Simulation summary

With r2SCAN with half a core hole, we obtain for an O atom (neighbours Ga at 1.83 Å (which has 4 O), Ga at 1.86 Å (5 O), Zn at 1.95 Å (3 O)) in a-InGaZnO₄ at a low density of 5.24 g/cm³ (quenched, defect-free, sample ID 3, 1 eV broadening applied, energy calibrant: measured ZnO peak) (remark: not checked against measurements; a learned potential made the glass) an O K-edge XANES peak height (absolute cross section, peak 1 of 2) of 1.32 Mb and an oxygen K-edge photoabsorption cross section at peak 2 of 2 of 1.05 Mb.